We ran r²SCAN+rVV10 on Hf2NbN3 in Cmcm and found that its density of states within about 0.4 eV of the Fermi energy is 0.363 states/eV per atom.

When Ga1 In1 S2 in P-6m2, #187 is calculated with RPBE, the average electron effective mass is 0.18 m_e.